Computed values

Q: What does r2SCAN+rVV10 give for R3m Sb2TeSe2(0001) on P-3m1 PtS2(0001)?
A: The ideal work of separation (W_sep) is 0.29 J m⁻² and the shortest nearest-neighbor distance across the interface is 3.48 Å.

Q: What does r2SCAN+rVV10 give for F-43m InP(110) on F-43m CdSe(110), fit 2 (remark: this method missed its lab check)?
A: The valence-band offset (InP minus CdSe) is 0.39 eV and the conduction-band offset (InP minus CdSe) is 0.53 eV.

Q: What does r2SCAN+rVV10 give for a tetragonal ZnGeP2(110)/tetragonal Ga2AsP(112) [zincblende (110)] stack, fit 3?
A: The ideal work of adhesion is 1.91 J m⁻², the distance between the closest film and substrate atoms is 2.34 Å and the interface dipole energy is 0.15 eV.

Q: What does r2SCAN with HSE06 band edges give for VIr in contact with c-BN(001) (remark: this method failed its lab check)?
A: The Schottky barrier height for electrons is 3.84 eV and the Schottky barrier height for holes is 1.94 eV.

Task: estimate the HSE06 with spin–orbit coupling result for the interface of Zn0.4375Mg0.5625S0.25Se0.75 with Ge on a (110) Ge substrate (remark: this method failed a lab check: barrier for electrons).
Answer: conduction-band offset (Ge minus Zn0.4375Mg0.5625S0.25Se0.75) -0.225 eV

Task: estimate the r2SCAN+rVV10 result for a monoclinic Y2Si2O7(010)/rhombohedral AgInO2(01-12) stack.
Answer: ideal work of separation (W_sep) 1.38 J m⁻², shortest nearest-neighbor distance across the interface 2.11 Å and interface dipole potential -0.92 eV

Task: estimate the r²SCAN result for PdPb2 in contact with SiGe(001).
Answer: interfacial energy 0.54 J m⁻²

Task: estimate the HSE06 with spin–orbit coupling result for the interface of GaAsP (P content 12.5%) with Al0.5Ga0.5P0.625Sb0.375 on a (110) AlAs0.6875P0.3125 substrate.
Answer: conduction-band offset (Al0.5Ga0.5P0.625Sb0.375 minus GaAs0.875P0.125) -0.213 eV, valence-band offset (GaAs0.875P0.125 minus Al0.5Ga0.5P0.625Sb0.375) -0.077 eV, theoretical bandgap of GaAs0.875P0.125 1.498 eV and theoretical bandgap of Al0.5Ga0.5P0.625Sb0.375 1.208 eV